First-principles data

WC gives Co5AlIn2 (I4/mmm, no. 139) a density of states within about 0.4 eV of the Fermi energy of 1.096 states/eV per atom, a spin polarization around the Fermi energy of -48.03 % and a maximum site-projected spin moment of 1.845 μB.
vdW-DF-C09 predicts that TaWIr10 (C2/m, no. 12) has a density of states within about 0.4 eV of the Fermi energy of 0.644 states/eV per atom.
vdW-DF-C09 gives Sc4BiSb3Te4 (I4mm, no. 107) a density of states within about 0.4 eV of the Fermi energy of 0.494 states/eV per atom.
DFT-r2SCAN predicts that Ga2InNSbAs (Cm) has a density of states within about 0.4 eV of the Fermi energy of 0.046 states/eV per atom, a Γ-point frequency of the computational cell's topmost phonon branch of 591.2 cm-1 and an enthalpy of mixing ΔH_mix from the Imm2 end members Ga2InNSb2 and Ga2InNAs2 of 18.21 meV per atom.
DFT (LDA) gives PtGe2 (Pnnm, no. 58) a density of states within about 0.4 eV of the Fermi energy of 0.367 states/eV per atom.
DFT-HSE06 gives Hf2SnBiSb2 (Cm, no. 8) a density of states within about 0.4 eV of the Fermi energy of 0.299 states/eV per atom and an enthalpy of mixing ΔH_mix from the P-4m2 end members Hf2SnSb3 and Hf2SnBi3 of 14.88 meV per atom.
mBEEF predicts that Mn2Ru4Al3In3 (I4/mmm, no. 139) has a density of states within about 0.4 eV of the Fermi energy of 0.454 states/eV per atom, a spin polarization around the Fermi energy of -31.26 % and a maximum site-projected spin moment of 3.602 μB.
r²SCAN+rVV10 predicts that MgTi2O4 (Fd-3m, no. 227) has a density of states within about 0.4 eV of the Fermi energy of 0.588 states/eV per atom.